Calculated properties

Task: estimate the MACE-MPA-0 (machine-learned potential) result for Zn2In2O5 in R3m, #160.
Answer: single-crystal elastic constant C44 45.74 GPa, νH 0.350, polycrystalline longitudinal elastic wave velocity vl 5.675 km/s, vt (polycrystal) 2.722 km/s and θD from the mean sound velocity 382.8 K

Q: What does PBEsol give for CrTi2MoN4 in P3m1, #156?
A: The single-crystal elastic constant C44 is 215.4 GPa, the νH is 0.238, the polycrystalline longitudinal elastic wave velocity vl is 9.410 km/s, the vt (polycrystal) is 5.517 km/s and the θD from the mean sound velocity is 870.9 K.

Q: What does MACE-MPA-0 (machine-learned potential) give for HfNi6Zn in P-6m2, #187?
A: The single-crystal elastic constant C44 is 55.74 GPa, the νH is 0.338, the polycrystalline longitudinal elastic wave velocity vl is 4.957 km/s, the vt (polycrystal) is 2.450 km/s and the θD from the mean sound velocity is 355.1 K.

Q: What does MACE-MPA-0 (machine-learned potential) give for Ta2TiO6 in P42/mnm, #136?
A: The single-crystal elastic constant C44 is 74.67 GPa, the νH is 0.329, the polycrystalline longitudinal elastic wave velocity vl is 6.135 km/s, the vt (polycrystal) is 3.096 km/s and the θD from the mean sound velocity is 455.9 K.

Q: What does PBEsol give for 2H-SiC in P63mc, #186?
A: The single-crystal elastic constant C44 is 148.7 GPa, the νH is 0.178, the polycrystalline longitudinal elastic wave velocity vl is 12.08 km/s, the vt (polycrystal) is 7.560 km/s and the θD from the mean sound velocity is 1136 K.
In the lab, SiC (3C, F-43m) shows a Debye temperature of 1200 K (quoted as acoustic-phonon Debye temperature, approximate). In the lab, SiC (phase not stated) shows a longitudinal speed of sound of 12021 m/s (ceramic, direct sintered, density 3.147 g/cm3, ultrasonic) and a transverse speed of sound of 7600 m/s, or 7.6 km/s (ceramic, 1.8% porosity). In the lab, SiC (α, P63mc) shows a Poisson's ratio of 0.19 (ceramic).

Q: What does MACE-MPA-0 (machine-learned potential) give for Hf2AuSi2 in P4/mbm?
A: The single-crystal elastic constant C44 is 117.2 GPa, the Γ-point frequency of the computational cell's topmost phonon branch is 385.3 cm⁻¹ and the νH is 0.344.

Q: What does PET-OMat-S (machine-learned potential) give for Mg4ZnGa in P4/mmm?
A: The single-crystal elastic constant C44 is 23.36 GPa, the νH is 0.320, the polycrystalline longitudinal elastic wave velocity vl is 4.451 km/s, the vt (polycrystal) is 2.291 km/s and the θD from the mean sound velocity is 280.2 K.

Task: estimate the MACE-MPA-0 (machine-learned potential) result for Sc4ZnN3 in P63/mmc, #194.
Answer: single-crystal elastic constant C44 68.19 GPa and νH 0.194

Task: estimate the PET-OMat-S (machine-learned potential) result for Li2Ba2PSb in P-6m2, #187.
Answer: single-crystal elastic constant C44 26.38 GPa, νH 0.212, polycrystalline longitudinal elastic wave velocity vl 3.933 km/s, vt (polycrystal) 2.378 km/s and θD from the mean sound velocity 254.5 K

Task: estimate the PET-MAD-S 1.6 (machine-learned potential) result for Zr2TiVC4 in R3m, #160.
Answer: single-crystal elastic constant C44 178.6 GPa, νH 0.207, polycrystalline longitudinal elastic wave velocity vl 8.647 km/s, vt (polycrystal) 5.256 km/s and θD from the mean sound velocity 769.8 K

Task: estimate the PET-OMAD-S (machine-learned potential) result for CuPt3Co4O8 in R-3m, #166.
Answer: single-crystal elastic constant C44 70.80 GPa, Γ-point frequency of the computational cell's topmost phonon branch 717.9 cm⁻¹, mixing energy relative to PtCoO2 and CuCoO2 in the R-3m structure 1.559 meV atom⁻¹, νH 0.319, polycrystalline longitudinal elastic wave velocity vl 5.938 km/s and vt (polycrystal) 3.064 km/s

Q: What does HSE06 give for tetragonal perovskite CsSrCl3?
A: The single-crystal elastic constant C44 is 8.16 GPa, the νH is 0.294, the polycrystalline longitudinal elastic wave velocity vl is 3.368 km/s, the vt (polycrystal) is 1.820 km/s and the θD from the mean sound velocity is 183.0 K.

Task: estimate the SevenNet-0 (machine-learned potential) result for ZrRh5Al4 in P4/mmm, #123.
Answer: single-crystal elastic constant C44 48.04 GPa, νH 0.390, polycrystalline longitudinal elastic wave velocity vl 5.602 km/s, vt (polycrystal) 2.378 km/s and θD from the mean sound velocity 329.4 K

Q: What does SevenNet-l3i5 (machine-learned potential) give for MgMo4Ir5 in P4/mmm, #123?
A: The single-crystal elastic constant C44 is 139.1 GPa, the νH is 0.322, the polycrystalline longitudinal elastic wave velocity vl is 5.016 km/s, the vt (polycrystal) is 2.572 km/s and the θD from the mean sound velocity is 345.6 K.

Q: What does MEAM (force field) give for PdNi3 in R-3m, #166?
A: The single-crystal elastic constant C44 is 66.44 GPa, the νH is 0.321, the polycrystalline longitudinal elastic wave velocity vl is 5.463 km/s, the vt (polycrystal) is 2.804 km/s and the θD from the mean sound velocity is 406.9 K.

Q: What does PET-OMAD-S (machine-learned potential) give for MgHfPt2Sb2 in I-42d, #122?
A: The single-crystal elastic constant C44 is 53.97 GPa, the νH is 0.318, the polycrystalline longitudinal elastic wave velocity vl is 3.889 km/s, the vt (polycrystal) is 2.009 km/s and the θD from the mean sound velocity is 242.8 K.